{"formula": "gas-phase reaction Ti(NMe2)3(O2CH) → TiH(NMe2)3 + CO2", "xc": "r2SCAN-D4//PBE0-D3(BJ)", "remark": "not checked against measurements", "ΔH_298K for the reaction [kJ/mol]": 160.6}
{"formula": "α-cristobalite SiO2(101) with 4.9 NH2 per nm²", "case": "band of the C-H stretch of CH2 bonded to C and N (mixed with the antisymmetric C-H stretch of CH3 bonded to C; the higher in wavenumber of 2 such; one mode per cell) at the reacting site after the step N-H* + Hf(NEtMe)4 → N-Hf(NEtMe)3* + HNEtMe, 1.6 nm² cell", "xc": "DFT-PBEsol", "remark": "such values missed their lab check in r2SCAN+rVV10; one of several forms of this termination; the product may have lower forms", "harmonic frequency ω [cm⁻¹]": 3008}